{"compound": "entrance-channel complex of the gas-phase VOCl3 + NH3 → V(NH2)(OH)Cl3 addition", "system": "singlet", "method": "ωB97X-D3(BJ)", "length of the H–N bond that is cleaved in the reaction [angstrom]": 1.02, "Mayer bond order of the H–N bond broken in the reaction": 0.96, "distance between the V and N atoms that become bonded in the reaction [angstrom]": 2.19, "MBO(V–N) for the bond formed during the reaction": 0.52, "distance between the H and O atoms that become bonded in the reaction [angstrom]": 2.94, "MBO(H–O) for the bond formed during the reaction": 0.00}
{"compound": "gaseous TaCl3(StBu)", "system": "name: (tert-butanethiolato)trichlorotantalum", "method": "ωB97M-V//ωB97X-D3(BJ)", "remark": "not checked against measurements", "adiabatic ionisation potential (AIP) [eV]": 6.80}
{"compound": "amorphous In-Ga-Zn oxide (In:Ga:Zn = 1:4:1)", "system": "Ga atom (bonded to 5 O; 2.34 Å from the defect) at an O vacancy holding one H (charge +1; as H on metal; the missing O was bonded to 3 Ga; nearest metals Ga at 1.8 Å, Ga at 2.3 Å, Ga at 2.8 Å, Ga at 3.0 Å and Ga at 3.1 Å)", "method": "DFT (r2SCAN)", "remark": "such values missed their lab check; a learned potential made the glass", "⁷¹Ga quadrupolar coupling constant C_Q [MHz]": 22.3, "EFG asymmetry parameter η": 0.67}
{"compound": "gaseous AlMe2(iBu)", "system": "name: isobutyldimethylaluminium", "method": "ωB97M-V//ωB97X-D3(BJ)", "IP_vert [eV]": 9.12, "adiabatic ionisation potential (AIP) [eV]": 8.20}
{"compound": "reduced-density amorphous InGaZnO4 (ρ = 4.75 g cm⁻³)", "system": "O atom (bonded to 1 In, 1 Ga and 1 Zn; 2.95 Å from the defect) at interstitial H (charge -1; as H on metal; nearest metals Zn at 1.7 Å, In at 2.1 Å, Zn at 2.9 Å, In at 2.9 Å and Ga at 3.3 Å)", "method": "HSE06 on r2SCAN geometries", "remark": "such values missed their lab check; a learned potential made the glass; usually not the lowest form at this charge", "¹⁷O quadrupolar coupling constant C_Q [MHz]": 4.70}
{"compound": "dissociative electron attachment to gas-phase SnH2(CO) yielding H⁻ and SnH(CO)", "method": "CCSD(T)//ωB97X-D3(BJ)", "remark": "not checked against measurements", "thermochemical threshold E_th(0 K) [eV]": 1.87}
{"compound": "diamond(100)(2×1) + 23.7 F/nm², adsorbed on the bare symmetric-dimer surface", "system": "1.01 nm² cell", "method": "RPBE//r2SCAN+rVV10", "remark": "a rebuilt layer, which a real surface needn't reach; r2SCAN+rVV10 missed its lab check on level shifts; r2SCAN+rVV10's magnetism here may be an artefact", "modification-induced vacuum level shift, measured against the potential deep inside the slab [eV]": 1.60}
{"compound": "shorted MIM structure with TiN(001) plates and a (001)-oriented P4mm PbTiO3 insulator", "system": "16 cation planes thick, ending in TiO2 below and PbO above, rock-salt TiN strained to fit the film, abrupt single-domain model, polarized toward the top interface", "method": "r2SCAN+rVV10", "remark": "not checked against measurements; the electrode is strained by up to 8.1%; sensitive to the k-mesh; carriers spilled into the film in r2SCAN+rVV10, so barriers and fields reflect a pinned band edge, not the interface", "electric displacement field at the center of the film [μC/cm²]": 87.5}
{"compound": "(001)-oriented polar orthorhombic Hf0.5Zr0.5O2 (space group Pca2_1) between short-circuited oxygen-terminated RuO2(100) electrodes", "system": "8 cation planes thick, ordered alloy, rutile RuO2 strained to fit the film, abrupt single-domain model, polarization counted from cubic fluorite, polarized from bottom to top, with one O vacancy in the outermost layer at the bottom interface, one per 79 Å², neutral cell", "method": "PBEsol with a finer k-mesh on r2SCAN+rVV10 geometries", "remark": "not checked against measurements; an energy is sensitive to spin; the film became distorted at an interface", "vacancy formation energy E_f (O2 reference at 0 K, no correction) [eV]": 1.88}
{"compound": "β-silicon carbide", "system": "Li-on-Si substitution, neutral, 3 unpaired electrons, 1e20 defects/cm³, 300 K, relaxation-time approximation", "method": "r2SCAN + T-matrix and Boltzmann transport", "remark": "this method missed its lab check; leaves out scattering by the defect's spin or reorientation; may not be converged in the phonon mesh; the change in the bonds probably reaches beyond the atoms calculated", "frequency below which phonons carry 50% of the heat [THz]": 2.3, "phonon MFP Λ at κ_cum/κ_L = 50% [nm]": 1800}
{"compound": "gaseous GaOBr", "system": "name: bromooxogallium", "method": "ωB97M-V//ωB97X-D3(BJ)", "O 2p weight in the hole orbital created by vertical ionization [%]": 87, "Ga 4p weight in the hole orbital created by vertical ionization [%]": 8, "RMS radius of the orbital vacated by vertical ionization [angstrom]": 1.1}
{"compound": "fcc-Cu(111)/melt-quenched-Ta2N/fcc-Cu(111) stack with a barrier of about 10 Å", "system": "the lowest in energy of 3 small samples, listed from the bottom up, close-packed rows parallel, the two leads twinned", "method": "RPBE", "remark": "the same calculation in r2SCAN missed its lab check; a learned potential made the glass", "W_sep (rigid) at the weakest rigid cut [J m⁻²]": 2.07, "relaxed W_sep, weakest rigid-cut plane [J m⁻²]": 1.95, "rigid work of adhesion of the bottom Cu/Ta2N interface [J m⁻²]": 2.99, "rigid W_sep between the Ta2N and the upper Cu [J m⁻²]": 2.78}
{"compound": "loss of one H atom from adsorbed CH3CH2CH2CH3 to the Ru(10-15) surface, leaving CH3CH2CH2CH2* and H*", "method": "optB88-vdW//rev-vdW-DF2", "remark": "the same calculation in rev-vdW-DF2 missed its lab check", "forward activation barrier from the adsorbed reactant [eV]": 0.54, "saddle-point energy with respect to the gaseous reactant [eV]": -0.28}
{"compound": "gaseous CF3Cl", "system": "name: chlorotrifluoromethane", "method": "binary-encounter-Bethe (BEB) theory on Hartree-Fock orbitals with an ωB97M-V threshold", "remark": "not checked against measurements", "total ionization cross section at an incident electron energy of 15 eV [Å²]": 0.311, "total ionization cross section at an incident electron energy of 20 eV [Å²]": 1.18, "total ionization cross section at an incident electron energy of 30 eV [Å²]": 3.24, "total ionization cross section at an incident electron energy of 50 eV [Å²]": 5.61, "total ionization cross section at an incident electron energy of 70 eV [Å²]": 6.55, "total ionization cross section at an incident electron energy of 100 eV [Å²]": 6.92}
{"compound": "near-interface H interstitial in Si2N2O/Si(001)", "system": "4.5 Å into the amorphous Si2N2O from interface 2, bonded to 1 N at charge +1, bonded to 2 Si at charge -1", "method": "hybrid DFT (HSE06)", "remark": "one site in one model; one charge is only metastable; this method missed its lab check; includes rebonding", "mass-weighted structural difference between the equilibrium geometries in charge states 0 and -1 [amu^½ Å]": 2.7}
{"compound": "c-boron nitride", "system": "C-on-N substitution adjacent to a vacant B site, charge -2", "method": "DFT (r2SCAN)", "remark": "such values missed their lab check, which had only other elements", "mean initial-state B 1s binding energy shift of 3 atoms at 1.9 Å from the defect centre, relative to the pristine crystal [eV]": -1.92, "mean initial-state B 1s binding energy shift of 3 atoms at 2.7 Å from the defect centre, relative to the pristine crystal [eV]": -1.71, "mean initial-state B 1s binding energy shift of 3 atoms at 3.2 Å from the defect centre, relative to the pristine crystal [eV]": -1.57}
{"compound": "non-crystalline SiO2 with 4.1 surface OH groups per square nanometer", "system": "reaction O-H* + MoOCl4 → O-MoOCl3* + HCl at a full inhibitor layer of bis(dimethylamino)dimethylsilane (bound by SiMe2(NMe2)2 + H* → SiC4H12N* + C2H7N; 2.1 per nm²), 1.45 nm² cell, gas at 10 Pa", "method": "transition-state theory on rev-vdW-DF2//r2SCAN+rVV10", "remark": "not checked against measurements; one patch of a glass that a learned potential made; the slab has a lower form; with estimated vibrations", "log10(k_−1/s⁻¹) for the reverse step at 400 °C": 11.0, "log10 of the probability of reaction per gas-surface collision at 400 °C": -9.0}
{"compound": "Sn-substituted InGaZnO4 (R3m, 25% of the Zn sublattice, 3.1×10²¹ cm⁻³)", "system": "crystal with Ga and Zn in separate layers, periodic array of neutral dopants, at the undoped r2SCAN lattice, no spin-orbit coupling", "method": "TASK on r2SCAN geometries", "remark": "not checked against measurements", "E_v(doped) − E_v(undoped) for the lowest sublevel of the split edge [eV]": -0.761, "spectral weight w of the lowest-lying state split from the VB edge [%]": 8, "valence band edge shift due to doping (second split component from the bottom) [eV]": -0.390, "second-lowest-sublevel spectral weight of the split valence band edge E_v [%]": 77}
{"compound": "gas-phase dissociative electron attachment e⁻ + NMe2Pr → nPr + NMe2⁻", "system": "parent molecule: N,N-dimethylpropylamine", "method": "PBE0-D3(BJ)//ωB97X-D3(BJ)", "remark": "not checked against measurements", "thermochemical threshold E_th(0 K) [eV]": 2.72}
{"compound": "Pb/1H-WS2 monolayer with one upper-face S monovacancy (one Pb atom, no substrate)", "method": "rev-vdW-DF2 on r2SCAN+rVV10 geometries", "remark": "the same calculation in r2SCAN+rVV10 missed its lab check", "E_b at the lowest-energy site, relative to the free atom (positive = bound) [eV]": 2.88, "transition-state energy for penetration relative to the free atom [eV]": 5.63, "energy at the most stable site relative to an adatom on the pristine sheet [eV]": -1.88, "energy relative to an adatom on the pristine sheet at the transition state for passing through [eV]": 6.63}
{"compound": "sinoite (disilicon dinitride oxide)", "system": "F-on-O substitution adjacent to an interstitial H atom, charge -1, spin 1/2, about Cs symmetry, nucleus: F with 2 Si at 1.90 to 1.94 Å, part of the defect, 1.9 Å from the atom with the most spin", "method": "hybrid DFT (HSE06)", "remark": "this charge is never the stable one", "net unpaired spin inside the atomic Voronoi polyhedron [electrons]": 0.074, "s-orbital spin population in the atom's PAW sphere [electrons]": 0.003, "p-projected spin magnetization within the atom's PAW sphere [electrons]": 0.053}
{"compound": "amorphous In-Ga-O with In:Ga = 1:5", "system": "O atom (bonded to 1 In and 2 Ga; 3.10 Å from the defect) at an O vacancy holding one H (charge -1; as H on metal; the missing O was bonded to 1 In and 2 Ga; nearest metals Ga at 1.9 Å, In at 2.0 Å, Ga at 2.4 Å, Ga at 3.4 Å and Ga at 3.6 Å)", "method": "HSE06 on r2SCAN geometries", "remark": "such values missed their lab check; a learned potential made the glass; metals trap two of the electrons, and in HSE06 such forms are almost never as stable as charge +1", "¹⁷O quadrupolar coupling constant C_Q [MHz]": 5.08}
{"compound": "the aqueous cleavage of the Si-Si bond of Si(GeH3)(SiH3)(OH)-SiH3 (a cluster model of SiGe) by water", "system": "3 further explicit waters, in pure water, direct path with no adduct", "method": "PBE0-D3(BJ)/SMD//B3LYP-D4", "remark": "this method missed its lab check", "Gibbs free energy of association of the separated reactants into the reactant complex at 25 °C [kJ mol⁻¹]": 6.0, "Gibbs energy of activation Δ‡G at 25 °C for step 1 (silicon–oxygen bond formation, silicon–silicon bond cleavage and hydrogen transfer) referenced to the separated reactants [kJ mol⁻¹]": 109.4, "ΔG of the intermediate vs. separated reactants (bond broken, new group bound to the center, 25 °C) [kJ mol⁻¹]": 93.4, "Gibbs free energy of the second transition state (H transfer) relative to the separated reactants at 25 °C [kJ mol⁻¹]": 92.4, "ΔG_PC relative to isolated reactants (T = 25 °C) [kJ mol⁻¹]": -54.5}
{"compound": "gas-phase dissociative electron attachment e⁻ + GeMe3(OSiH3) → GeMe2(OSiH3)⁻ + CH3", "method": "PBE0-D3(BJ)//ωB97X-D3(BJ)", "remark": "not checked against measurements", "thermochemical threshold E_th(0 K) [eV]": 1.62}
{"compound": "hydrogenated amorphous silicon-carbon alloy (a-SiC:H) with 42 at.% H (model composition Si40C44H60)", "system": "reaction Si-H + NH3 → Si-NH2 + H2 of one molecule with one Si-H bond, at one 1.49 Å bond picked for a low transition state, with the attacked Si bonded to 1 H and 3 C, and the leaving H to 1 Si", "method": "rev-vdW-DF2 on r2SCAN+rVV10 geometries", "remark": "barely checked against measurements; the glass is a bond-switching model; probably about 0.2 eV too low, to judge by coupled cluster on molecules; the highest of 2 saddles", "TS energy (relative to the isolated molecule and bare glass) [eV]": 1.07, "transition-state energy above the molecule's lowest state beside the bond [eV]": 1.38}
{"compound": "organosilicate glass (SiCOH) with two methyl groups to three Si (modelled as Si27C18O45H54)", "system": "reaction Si-CH3 + H2S → Si-SH + CH4 of one molecule with one Si-CH3 bond, at one 1.85 Å bond picked as typical, with the attacked Si bonded to 3 O and 1 C, and the leaving C to 3 H and 1 Si at angles of 108°, 112° and 113° to the bond", "method": "r2SCAN+rVV10", "remark": "the glass is a bond-switching model", "zero-point vibrational energy correction for the pre-reactive complex with respect to the separated molecule and glass [eV]": 0.06, "ΔE_ZPE at the TS (vs. free gas + empty glass) [eV]": 0.05, "ΔZPE of reaction (free gas + empty glass → reacted glass + gas-phase by-product) [eV]": 0.07}
{"compound": "elementary step *Al(Me-amd)Cl2 → *Al(Me-amd)Cl + *Cl on RhAl(110) (Al/Rh-terminated)", "system": "Me-amd: N,N'-dimethylacetamidinate", "method": "optB88-vdW//rev-vdW-DF2", "remark": "the same calculation in rev-vdW-DF2 missed its lab check", "forward activation barrier from the adsorbed reactant [eV]": 0.10, "saddle-point energy with respect to the gaseous reactant [eV]": -1.76}
{"compound": "zinc-blende gallium(III) arsenide", "space_group": "F-43m, #216", "system": "vacant As site, charge +2, spin 1/2, about C3v symmetry", "method": "DD-PBE0 on HSE06 geometries", "remark": "this charge is never the stable one", "N↑ − N↓ summed over all As atoms [electrons]": 0.23, "N↑ − N↓ summed over all Ga atoms [electrons]": 0.77}
{"compound": "Cu diffusion along the symmetrical [1-10] tilt boundary (Σ = 3, (112) boundary plane) in face-centred cubic Al", "method": "DFT (PBEsol)", "remark": "the same calculation in r2SCAN missed its lab check", "energy difference between substitutional Cu and the most stable state of Cu there [eV]": 0.00, "energy of the Cu_Al–V_Al pair relative to the most stable Cu state there [eV]": 0.39, "interstitial or interstitialcy Cu defect energy, with the most stable Cu state there as zero [eV]": 0.04}
{"compound": "gas-phase dissociative ionization e⁻ + BMe2(O2CH) → BMe(O2CH) + CH3⁺ + 2 e⁻", "method": "r2SCAN-D4//ωB97X-D3(BJ)", "remark": "not checked against measurements", "thermochemical threshold E_th(0 K) [eV]": 13.32}
{"compound": "B-doped wurtzite AlN with B on 16.7% of cation sites", "system": "(0001) film at +1% biaxial strain, one quasi-random Al40B8N48 cell", "method": "r2SCAN+rVV10", "Q_Bader(Al), mean [e]": 2.50, "Q_Bader(B), mean [e]": 2.18, "Q_Bader(N), mean [e]": -2.44}
{"compound": "the gas-phase reaction Hacac → CH3C(O)CHCCH2 + H2O", "system": "Hacac: acetylacetone (enol)", "method": "optB88-vdW//PBE0-D3(BJ)", "remark": "the same calculation in ωB97M-V missed its lab check on main-group barriers", "transition-state enthalpy relative to reactants at 298 K, one step [kJ mol⁻¹]": 354.8}